Calculated properties

Task: estimate the r²SCAN result for Ta2Pt3S8 (tantalum platinum sulfide) (space group Pbam).
Answer: incompressibility 34 GPa

Q: What does r2SCAN+rVV10 give for Ba2CaPd3Sb4 (barium calcium palladium antimonide) (space group P-4m2) (remark: metallic, and in good metals electrons carry most of the heat)?
A: The bulk-to-shear modulus ratio is 2.86, the longitudinal sound velocity vL is 3.72 km s⁻¹, the shear wave velocity is 1.81 km s⁻¹, the Debye velocity is 2.04 km s⁻¹, the Debye temperature is 204 K and the minimum lattice thermal conductivity is 0.46 W m⁻¹ K⁻¹.

Task: estimate the r²SCAN result for Sc6Sn2As (space group P-62m).
Answer: calculated band gap Eg 0.00 eV

Q: What does r²SCAN give for Hf2AlC (hafnium aluminum carbide) (space group R-3m)?
A: The incompressibility is 140 GPa.